DFT results

D1a Ni$_4$W
functional: r²SCAN
mean density of states in a window of roughly ±0.2 eV centred on E$_F$: 0.873 states/eV per atom

Au$_4$Pt (I4/m), +0.75% biaxial strain in the (100) plane
functional: HSE06
mean density of states in a window of roughly ±0.2 eV centred on E$_F$: 0.265 states/eV per atom
strain energy: 0.879 meV/atom
mean in-plane stress (negative in compression): 0.944 GPa

Rh$_3$Ti$_2$Y (P4/mmm), on the lattice of YHf2Rh3
functional: HSE06
remark: doubtful
mean density of states in a window of roughly ±0.2 eV centred on E$_F$: 0.328 states/eV per atom

Ti3Sb (Pm-3n)
functional: r²SCAN
mean density of states in a window of roughly ±0.2 eV centred on E$_F$: 1.594 states/eV per atom

CuLaNiSi (P6$_3$mc), on the lattice of SrNiCuSi
functional: MGGAC
mean density of states in a window of roughly ±0.2 eV centred on E$_F$: 0.703 states/eV per atom

ordered Al$_{0.8}$Ga$_{0.2}$ (I4/m), on the lattice of Al4Si
functional: PBEsol
mean density of states in a window of roughly ±0.2 eV centred on E$_F$: 0.373 states/eV per atom

AlLaZn (Imm2), +2% biaxial strain in the (001) plane
functional: r²SCAN+SOC
mean density of states in a window of roughly ±0.2 eV centred on E$_F$: 0.382 states/eV per atom
strain energy: 6.461 meV/atom
mean in-plane stress (negative in compression): 2.241 GPa

Pt2Al (Cmc21)
functional: HSE06
mean density of states in a window of roughly ±0.2 eV centred on E$_F$: 0.368 states/eV per atom